First-principles data

compound & symmetry & system & method & result \\
\hline
cubic Mg$_{3}$P$_{2}$(111) surface & Pn$\bar{3}$m & slab thickness = 10.4 Å & GGA-PBE & E$_{vac}$ − E$_{VBM}$ 4.33 eV \\
Rb2NiF6 & Fm-3m & (110) surface, 5.9 Å film & GGA-PBEsol & γ$_{surf}$ 0.18 J m-2 \\